Simulation summary

Within PET-OMat-S (machine-learned potential), MgNbCu4 in F-43m is found to have an enthalpy of formation of 0.07 eV/atom.
Within r²SCAN+D3(BJ)-ATM, Hf₂ZnN in R-3m, rhombohedral (-1.2% biaxial strain in the (0001) plane) (remark: doubtful) is found to have a mean Fermi velocity ⟨v_F⟩ of 4.952 10⁵ m/s.
Rb₂AsPSe₆ in Imm2, orthorhombic was studied in optB88-vdW, where its enthalpy of formation equals -0.53 eV/atom.
Te3Se5O18 in R3 was studied in OFR2 (remark: doubtful: it includes the strain energy of another functional's geometry), where its mixing energy relative to Te₄O₉ and Se₄O₉ in the R-3 structure equals 42.28 meV/atom.
Within r2SCAN meta-GGA, InGaAl₂P₄ in Amm2, orthorhombic is found to have a lowest Γ-point phonon frequency excluding acoustic modes (imaginary reported as negative) of 66.26 1/cm, an average lattice thermal conductivity at room temperature of 32.85 W/m-K and an average κ_L at room temperature (isotopically pure) of 33.23 W/m-K.
Within WC, AuCuInGaTe₄ in I-4, tetragonal (remark: doubtful: it includes the strain energy of another functional's geometry) is found to have an enthalpy of formation of -0.22 eV/atom.
Rb₃ClI₂ in P-3m1, trigonal was studied in DFT (PBEsol), where its ε_s equals 5.5.
Within BEEF-vdW, In₃Ga in Pm-3m, cubic (remark: without LO-TO splitting) is found to have a highest Γ-point phonon frequency of 106 1/cm.